Crystal  Space group  Case  Theory  Remark  Result
Ti<sub>6</sub>Ga<sub>2</sub>Se  Fm-3m, cubic  -  MACE-MPA-0+D3(BJ) (machine-learned potential)  -  formation energy from the elements -0.30 eV per atom
BaPbHf<sub>2</sub>O<sub>6</sub>  Amm2, orthorhombic  neutral missing lead atom (V<sub>Pb</sub>), 40-atom cell  DFT (r2SCAN)  doubtful: a label or description may not fit the structure that was computed  mean outward relaxation of the nearest neighbours around the defect 0.224 Å
AgCu<sub>2</sub>SnSe<sub>4</sub>  I-42m, tetragonal  neutral tin-on-selenium antisite (Sn<sub>Se</sub>), 32-atom cell, from the pure elements  DFT-PBEsol  -  formation energy 0.83 eV
RuPt<sub>2</sub>  I4/mmm, tetragonal  (001) surface, 5.8 Å film  hybrid DFT (HSE06)  doubtful  electronic density of states near the Fermi level (within about 0.2 eV) 0.852 states/eV per atom
Zr<sub>3</sub>S<sub>2</sub>Se<sub>4</sub>  C2/m, monoclinic  2D slab, 3 layers  TM  -  IP 5.84 eV
Ga<sub>2</sub>GeTe  I-42d, tetragonal  -  DFT-PBEsol  -  cell volume per atom 26.3 Å³ per atom
Zr<sub>2</sub>Ti<sub>2</sub>VN<sub>5</sub>  I4mm, tetragonal  -  hybrid DFT (HSE06)  doubtful: it includes the strain energy of another functional's geometry  formation energy from the elements -1.59 eV per atom
Y9AgPd5Cu3  Cm  close pair  hybrid DFT (HSE06)  doubtful: it includes the strain energy of another functional's geometry  pair interaction energy E<sub>int</sub> (negative values indicate attraction) 0.005 eV
gamma′-Ni<sub>3</sub>Al  -  iron dopant on an aluminum site (Fe<sub>Al</sub>), 25% Fe  WC  -  electronic density of states near the Fermi level (within about 0.4 eV) 0.842 states/eV per atom; electron spin polarization in an energy window around E<sub>F</sub> -33.46 %; net μ<sub>spin</sub> per cell 7.278 Bohr magnetons; largest on-site spin moment 2.862 Bohr magnetons
γ-GaSe  R3m, rhombohedral  vanadium dopant on a selenium site (site 2 of 2), 1 in 14  HSE06+SOC  -  net μ<sub>spin</sub> per cell 4.997 Bohr magnetons; largest on-site spin moment 3.129 Bohr magnetons; largest magnitude of the atomic orbital moment μ<sub>L</sub> 0.011 Bohr magnetons
Y<sub>5</sub>Bi<sub>4</sub>S  I4/m, tetragonal  (110) surface, 13.6 Å film  DFT-PBEsol  -  theoretical electronic band gap 0.00 eV
MnGaGe  P4/nmm, tetragonal  zinc dopant on a manganese site (Zn<sub>Mn</sub>), 1 in 8  DFT (r2SCAN)  -  electronic density of states near the Fermi level (within about 0.4 eV) 0.393 states/eV per atom; electron spin polarization in an energy window around E<sub>F</sub> -20.57 %; net μ<sub>spin</sub> per cell 21.82 Bohr magnetons; largest on-site spin moment 3.405 Bohr magnetons
ZrNb<sub>2</sub>Ti<sub>3</sub>Ge<sub>2</sub>Si  Amm2, orthorhombic  -  MS-B86bl  doubtful: it includes the strain energy of another functional's geometry  formation energy from the elements -0.71 eV per atom
LiVF<sub>6</sub>  C2/m, monoclinic  oxygen dopant on a fluorine site (O<sub>F</sub>) (site 2 of 2), 4.17% O  DFT (r2SCAN)  doubtful  theoretical max. energy gap near E<sub>F</sub> 1.771 eV
TaNb2MoCo12  I4mm  neutral Co vacancy (site 2 of 4), 32-atom cell, from the pure elements  MACE-MPA-0 (machine-learned potential)  -  formation energy 1.85 eV
Ba6Zn6Ge3Sn2Si  P-62m  -  PET-MAD-S 1.6 (machine-learned potential)  -  cell volume per atom 28.7 Å³ per atom
K2CdSbH  P21/m  (100) surface, 21.2 Å film  DFT (r2SCAN)  -  IP 2.04 eV
B<sub>4</sub>CO<sub>4</sub>  I-4, tetragonal  -  GW (G₀W₀@r²SCAN)  -  theoretical smallest valence-to-conduction band gap at the same k-point 8.011 eV
La<sub>2</sub>AgIn<sub>3</sub>  P3m1, trigonal  (11-20) surface, 7.3 Å film  r²SCAN+SOC  doubtful: it includes the strain energy of another functional's geometry  E<sub>surf</sub> 1.01 J m-2
ScIn<sub>2</sub>GaO<sub>6</sub>  Cm, monoclinic  neutral missing indium atom (V<sub>In</sub>) (site 2 of 2), 30-atom cell, from the pure elements  MACE-MPA-0+D3(BJ) (machine-learned potential)  -  formation energy 7.93 eV
Mg<sub>2</sub>Y<sub>3</sub>In  P-3m1, trigonal  -  hybrid DFT (HSE06)  doubtful: it includes the strain energy of another functional's geometry  formation energy from the elements -0.35 eV per atom
chalcopyrite ZnSnAs2  I-42d  Se substituting for As, 1 in 16  DFT-PBEsol  -  substitution energy -0.03 eV
Mn<sub>8</sub>N  Fm-3m, cubic  oxygen dopant on a nitrogen site (O<sub>N</sub>), 1 in 4  hybrid DFT (HSE06)  -  net μ<sub>spin</sub> per cell 114.7 Bohr magnetons; largest on-site spin moment 3.875 Bohr magnetons
Sc<sub>4</sub>Sb<sub>3</sub>Se  Cmmm, orthorhombic  niobium dopant on an antimony site (Nb<sub>Sb</sub>) (site 1 of 2), 1 in 12  DFT (r2SCAN)  -  ⟨d⟩ from the doped site to its 6 NNs 2.858 Å; ΔV<sub>atom</sub>/V<sub>atom</sub> 0.332 %